{"compound": "alpha-LiAlO2", "space_group": "R-3m", "system": "-0.8% biaxial strain in the (11-20) plane", "observed": "unstrained LiAlO2 (phase not stated): Debye temperature = 676 K (calorimetric, low-temperature heat capacity)", "method": "DFT (PBEsol)", "speed of sound (longitudinal, polycrystalline) [km/s]": 9.442, "shear sound speed (polycrystalline) [km/s]": 5.734, "Debye temperature (elastic) [K]": 944.9}
{"compound": "TlBiTe2", "space_group": "No. 166", "method": "PBE0", "theoretical energy band gap [eV]": 1.1}